Ba3Ge2Sb2 [No. 71] by r²SCAN+rVV10 → magnitude of CQ(Sb) 290 MHz, highest Sb NQR frequency 81.7 MHz
BaMgCu [P-62m] by r²SCAN → magnitude of CQ(Mg) 3.58 MHz, highest Mg NQR frequency 0.968 MHz